Computed values

Within HSE06 ΔSCF on r2SCAN+rVV10 geometries, a surface Al atom (bonded to 5 O; 1.4 Å below the adsorbate-free surface's top heavy atom) beside the adsorbed product of the step O-H* + MoCl5 → O-MoCl4* + HCl on hydroxylated α-Al2O3(0001) surface with 15.3 bridging OH groups per nm² (adsorption density 0.73 nm⁻²) (remark: its lab check passed, but had no case like this; the product may have lower forms) is found to have a binding energy offset of the aluminum 2p3/2 photoemission peak from the substrate's own peak of 0.36 eV.